β-SrHN (010), 7.8-Å-thick slab / r2SCAN / ionization potential 3.12 eV
Na3Ba3PBi2 in P-62m, (10-10) surface, 21.7 Å film / HISS / ionization potential 3.22 eV
Cs2KI3 (cesium potassium iodide), slab cut parallel to the (11-20) plane, slab thickness ca. 10 Å, Miller indices {110} in the underlying cubic lattice, Tl substitution at the outermost Cs positions / HSEsol / ionization potential 6.12 eV
rhombohedral BaReF6 (barium rhenium fluoride) in R-3m, (11-20) facet, 11.2-Å-thick slab / r2SCAN / ionization potential 5.96 eV
rhombohedral HfPt2S6 (hafnium platinum sulfide) in R-3, two-dimensional structure, 3-layer / HISS+SOC / ionization potential 7.10 eV
orthorhombic MgHgTe2 (magnesium mercury telluride) in Pmn2_1, (100) facet, 11.5-Å-thick slab / HISS+SOC / ionization potential 5.80 eV
rhombohedral AgCl (silver chloride) in R3m, (11-20) facet, 8.4-Å-thick slab / HISS / ionization potential 8.05 eV [experiment: AgCl (Fm-3m): ionisation energy = 7.55 eV (UPS)]
monoclinic Hg3S2Te (010) in Cc, 6.5-Å-thick slab / PBEsol / ionization potential 5.29 eV
ZnVO3 in Cmcm, (010) surface, 10.2 Å film / HSE06 / ionization potential 7.09 eV
trigonal CaMg2PBi (11-20) in P3m1, 6.7-Å-thick slab / AM05 / ionization potential 4.05 eV
tetragonal Na2CrO4 (sodium chromium oxide) in I-42m, (100) facet, 8.3-Å-thick slab / optPBE-vdW / ionization potential 7.01 eV
CsAlTe2 in C2/c, (100) surface, 11.1 Å film / HSE06 / ionization potential 4.99 eV
monoclinic Zr3Se4Te2 in C2/m, two-dimensional structure, layer number N = 1 / r²SCAN+D3(BJ) / ionization potential 5.23 eV
trigonal ZrLaSbO6 (11-20) in P312, 10.8-Å-thick slab / HSE12s / ionization potential 8.08 eV
Pb2SnS3 (lead tin sulfide), slab cut parallel to the (100) plane, slab thickness ca. 8 Å, Miller indices {110} in the underlying cubic lattice, Hg substitution at the outermost Pb positions / r²SCAN+rVV10 / ionization potential 5.16 eV
orthorhombic BiAg2SbSe4 (110) in Imma, 5.7-Å-thick slab / SG4 / ionization potential 4.48 eV
rhombohedral Cd3Mg2S4Te (11-20) in R3m, 8.3-Å-thick slab / HSE06 / ionization potential 6.23 eV
trigonal Cd3S2Te (11-20) in P3m1, 8.5-Å-thick slab / HSE06 / ionization potential 6.08 eV
In5NP3As in Cm, (010) surface, 6.1 Å film / HISS / ionization potential 5.84 eV
GeO2, slab cut parallel to the (001) plane, ~10 Å thick / SCAN+rVV10 / ionization potential 8.07 eV
trigonal ZnCd5S2Se4 (10-10) in P31m, 18.9-Å-thick slab / r²SCAN-L / ionization potential 5.82 eV
trigonal AlGaSeS in P-3m1, two-dimensional structure, 4-layer / r²SCAN+D3(BJ) / ionization potential 6.16 eV
orthorhombic Rb2TlBr3 (rubidium thallium bromide) in Immm, (001) facet, 7.2-Å-thick slab / HSE06 / ionization potential 5.33 eV
rhombohedral In5NP2Sb2 (11-20) in R3m, 4.2-Å-thick slab / HSE06 / ionization potential 5.60 eV
Sr2Sb2Te, slab cut parallel to the (101) plane, slab thickness of about 12 Å, indexed in the ordered cell, Sb atoms nearest the surface replaced with Bi / PBEsol / ionization potential 2.61 eV
HgZnO2 in I-42d, (110) surface, 5.3 Å film / PBEsol / ionization potential 6.16 eV
tetragonal Mg2CdZn2Te5 (magnesium cadmium zinc telluride) in I-4m2, (100) facet, 4.4-Å-thick slab / HSE06 / ionization potential 6.01 eV
elpasolite CrNaRb2F6 (110), 11.9-Å-thick slab / r2SCAN / ionization potential 5.28 eV
In5PAs2Sb2 in I-4m2, (100) surface, 6.6 Å film / PBEsol / ionization potential 4.60 eV
cubic NaCaP (sodium calcium phosphide) in F-43m, (110) facet, 9.5-Å-thick slab / TASK / ionization potential 3.67 eV
In2S3 in P21/m, (100) surface, 12.4 Å film / TASK / ionization potential 7.27 eV
Cs2NaFeH6 in P-3m1, (11-20) surface, 9.2 Å film / HSEsol (remark: doubtful: this k-mesh is coarse for a metal) / ionization potential 3.67 eV